Calculated properties

Crystal  Space group  Case  Functional  Result
BeCdSn2P4  I-4  -  r2SCAN + SOC  intrinsic electron or hole concentration at 600 K 5.9e+14 cm^-3; intrinsic electron or hole concentration at 900 K 5.8e+16 cm^-3
MgFeScO4  Imma  calculated at 300 K  r2SCAN+U  lattice thermal conductivity 25 W/(m·K); lattice contribution to thermal conductivity in the isotopically pure limit 25 W/(m·K); κph with boundary scattering for 100 nm grains 12 W/(m·K); lattice heat diffusivity 8.8 mm²/s; heat capacity at constant volume (Cv) 2.80 MJ/(m³ K); anharmonic phonon linewidth as a percentage of phonon frequency (weighted by heat capacity) 0.98